First-principles data

When potassium copper telluride (KCu2Te2) (I4/mmm) is calculated with r²SCAN, the ρph(300 K) along the best-conducting direction (r2SCAN) is 24.41 μΩ-cm, the resistivity anisotropy ρ_max/ρ_min (r2SCAN) is 17.59, the electrical resistivity due to phonon scattering at 77 K, calculated with Ziman's formula and the r2SCAN functional is 7.69 μΩ-cm, the r2SCAN phonon-limited TCR at room temperature is 0.343 % per K, the r2SCAN Drude scattering time τ at room temperature is 13.9 fs and the unscreened plasma frequency ωp from the r²SCAN functional is 3.15 eV.
When MgZr2B4C (R-3m) is calculated with r²SCAN, the ρph(300 K) along the best-conducting direction (r2SCAN) is 17.40 μΩ-cm, the resistivity anisotropy ρ_max/ρ_min (r2SCAN) is 1.12, the electrical resistivity due to phonon scattering at 77 K, calculated with Ziman's formula and the r2SCAN functional is 0.89 μΩ-cm, the phonon-limited (1/ρ)(dρ/dT) at room temperature is 0.525 % per K, the r2SCAN Drude scattering time τ at room temperature is 19.5 fs and the unscreened plasma frequency ωp from the r²SCAN functional is 3.73 eV.
We ran r²SCAN on nickel palladium silicide (Ni3PdSi4) (Pm) and found that its ρph(300 K) along the best-conducting direction (r2SCAN) is 11.37 μΩ-cm, its resistivity anisotropy ρ_max/ρ_min (r2SCAN) is 1.23, its electrical resistivity due to phonon scattering at 77 K, calculated with Ziman's formula and the r2SCAN functional is 1.59 μΩ-cm, its r2SCAN phonon-limited TCR at room temperature is 0.383 % per K, its r2SCAN Drude scattering time τ at room temperature is 14.7 fs and its unscreened plasma frequency ωp from the r²SCAN functional is 5.13 eV.
When Dy3NiAl3Ge2 (P-62m) is calculated with r²SCAN, the ρph(300 K) along the best-conducting direction (r2SCAN) is 39.68 μΩ-cm, the resistivity anisotropy ρ_max/ρ_min (r2SCAN) is 1.42, the electrical resistivity due to phonon scattering at 77 K, calculated with Ziman's formula and the r2SCAN functional is 6.24 μΩ-cm, the r2SCAN phonon-limited TCR at room temperature is 0.370 % per K, the r2SCAN Drude scattering time τ at room temperature is 10.9 fs and the unscreened plasma frequency ωp from the r²SCAN functional is 3.20 eV.
When the Ni-Al compound NiAl9 (P4/mmm) is calculated with r²SCAN, the ρph(300 K) along the best-conducting direction (r2SCAN) is 4.38 μΩ-cm, the resistivity anisotropy ρ_max/ρ_min (r2SCAN) is 2.24, the electrical resistivity due to phonon scattering at 77 K, calculated with Ziman's formula and the r2SCAN functional is 0.54 μΩ-cm, the r2SCAN phonon-limited TCR at room temperature is 0.397 % per K, the r2SCAN Drude scattering time τ at room temperature is 13.4 fs and the unscreened plasma frequency ωp from the r²SCAN functional is 8.24 eV.
When DyNiCuSi2 (P4/nmm) is calculated with r²SCAN, the ρph(300 K) along the best-conducting direction (r2SCAN) is 10.59 μΩ-cm.
We ran r²SCAN on technetium silicide (Tc5Si3) (I4/mcm) and found that its ρph(300 K) along the best-conducting direction (r2SCAN) is 96.02 μΩ-cm, its resistivity anisotropy ρ_max/ρ_min (r2SCAN) is 2.06, its electrical resistivity due to phonon scattering at 77 K, calculated with Ziman's formula and the r2SCAN functional is 23.92 μΩ-cm, its r2SCAN phonon-limited TCR at room temperature is 0.362 % per K, its r2SCAN Drude scattering time τ at room temperature is 3.9 fs and its unscreened plasma frequency ωp from the r²SCAN functional is 2.95 eV.
When Ti3BeB5 (Cmcm) is calculated with r²SCAN, the ρph(300 K) along the best-conducting direction (r2SCAN) is 7.36 μΩ-cm.
When Li4B3C5 (Pmm2) is calculated with r²SCAN, the ρph(300 K) along the best-conducting direction (r2SCAN) is 5.14 μΩ-cm, the resistivity anisotropy ρ_max/ρ_min (r2SCAN) is 14.15, the electrical resistivity due to phonon scattering at 77 K, calculated with Ziman's formula and the r2SCAN functional is 0.20 μΩ-cm, the r2SCAN phonon-limited TCR at room temperature is 0.697 % per K, the r2SCAN Drude scattering time τ at room temperature is 39.8 fs and the unscreened plasma frequency ωp from the r²SCAN functional is 3.54 eV.
We ran r²SCAN on lanthanum nickel iridium boride (La2NiIrB2) (P21) and found that its ρph(300 K) along the best-conducting direction (r2SCAN) is 107.27 μΩ-cm, its resistivity anisotropy ρ_max/ρ_min (r2SCAN) is 3.28, its electrical resistivity due to phonon scattering at 77 K, calculated with Ziman's formula and the r2SCAN functional is 24.64 μΩ-cm, its r2SCAN phonon-limited TCR at room temperature is 0.383 % per K, its r2SCAN Drude scattering time τ at room temperature is 7.3 fs and its unscreened plasma frequency ωp from the r²SCAN functional is 2.14 eV.
We ran r²SCAN on vanadium nickel boride (V3NiB5) (Cmcm) and found that its ρph(300 K) along the best-conducting direction (r2SCAN) is 19.88 μΩ-cm, its resistivity anisotropy ρ_max/ρ_min (r2SCAN) is 3.11, its electrical resistivity due to phonon scattering at 77 K, calculated with Ziman's formula and the r2SCAN functional is 1.13 μΩ-cm, its phonon-limited (1/ρ)(dρ/dT) at room temperature is 0.486 % per K, its r2SCAN Drude scattering time τ at room temperature is 17.5 fs and its unscreened plasma frequency ωp from the r²SCAN functional is 3.24 eV.
We ran r²SCAN on the Sc-Co compound Sc5Co2 (C2/c) and found that its ρph(300 K) along the best-conducting direction (r2SCAN) is 286.34 μΩ-cm.